First-principles data

adsorbate-free GaAs(001)-β2(2×4), neutral Se atom on As's site, 2.55 nm² cell / HSE06-D3(BJ)//r2SCAN+rVV10 (remark: r2SCAN+rVV10 missed its lab check; the reference has a trapped carrier, so it depends on that one's depth) / surface segregation energy from layer 7 to the outermost layer, negative if favored -0.66 eV / segregation energy from layer 7 to layer 5, negative if favored -0.22 eV
intermediate of the gas-phase reaction Si(OCH3)3(CH2CH2CH3) + cyclo[NHSiH2NHSiH2] → Si(OCH3)2(CH2CH2CH3)(NHSiH2NHSiH2OCH3), singlet, with both the old and the new bonds; second reactant: a molecular model of a silazane ring of two Si; surface modeled: silicon nitride / r2SCAN-D4//ωB97X-D3(BJ) (remark: not checked against measurements; a structure keeps a stray imaginary mode) / relative enthalpy ΔH at 298 K (isolated reactants taken as zero) 10.3 kJ/mol
reaction in water of the H₂PO₄⁻ anion with the silicon nitride model compound Si(NH₂)₂(OH)-NH₂ to break the Si–N bond, 3 further explicit waters, etchant at 1 mol/L, associative path / PBE0-D3(BJ)/SMD//B3LYP-D4 (remark: this method missed its lab check; the change with temperature is unreliable; ωB97M-V's Si-N barriers are far below those from measured etch rates) / decadic logarithm of the Eyring–Polanyi rate per bond in s⁻¹ at 80 °C with etchant at 1 mol dm⁻³ 8.0 / decadic logarithm of the Eyring–Polanyi rate per bond in s⁻¹ at 160 °C with etchant at 1 mol dm⁻³ 7.2
reaction Hf(NH)F* + H* → Hf(NH)* + HF* on the Hf/N-terminated HfN(100) surface / RPBE//rev-vdW-DF2 (remark: freeing the products takes more than this barrier; the path's real top is probably higher; a lower minimum lies just before the saddle; only an estimate, as no saddle converged; a reactant or product has no intact minimum) / Ea relative to separately adsorbed reactants 2.97 eV
GaF3(01-12) at its fivefold site, ligand transfer F* + B(CH3)3 → CH3* + BF(CH3)2, which hands CH3 to a top Ga atom (originally bonded to 5 F), 2.01 nm² cell / RPBE//r2SCAN+rVV10 (remark: not checked against measurements) / energy of the deepest well located, relative to the separated reactants -0.24 eV / reaction energy from the most stable bound state found to the separated products 0.25 eV
wurtzite aluminum nitride, titanium-on-aluminum substitution (Ti(Al)), charge 0, spin 1/2, about Cs symmetry, nucleus: Al with 4 N at 1.88 to 1.90 Å, 3.03 Å from the atom with the most spin, mean of 2 alike / HSE06 hybrid DFT / ²⁷Al nuclear quadrupole coupling constant (NQCC) -1.80 MHz / η 0.60 / N↑ − N↓ in the atom's Voronoi cell 0.004 electrons / Ns↑ − Ns↓ in the atom's PAW sphere 0.002 electrons / Np↑ − Np↓ in the atom's PAW sphere 0.001 electrons / integrated d spin density inside the atomic PAW sphere 0.001 electrons
Sb in place of one Mo atom in the top plane of the Mo(111) surface / rev-vdW-DF2 (remark: this method missed its lab check on pure metals) / E_form(Sb_Mo) with respect to SbH₃(g) − 3/2 H₂(g) and solid Mo -3.70 eV / segregation energy E_seg with respect to the same type of site at a depth of 5.2 Å (negative if this site is favoured) -3.39 eV
CdSe (P63mc), wurtzite structure, in shear on (0001) along [2-1-10], other stresses relaxed / r2SCAN meta-GGA / length of the most stretched Cd–Se bond at 0% shear strain 2.659 Å / length of the most stretched Cd–Se bond at 1.4% shear strain 2.659 Å / length of the most stretched Cd–Se bond at 3.5% shear strain 2.660 Å / length of the most stretched Cd–Se bond at 7% shear strain 2.662 Å / length of the most stretched Cd–Se bond at 10.5% shear strain 2.667 Å / length of the most stretched Cd–Se bond at 14% shear strain 2.672 Å